Simulation summary

r²SCAN+D3(BJ) predicts that Al3GaP2Sb2 (Amm2) has a calculated energy band gap of 0.8 eV.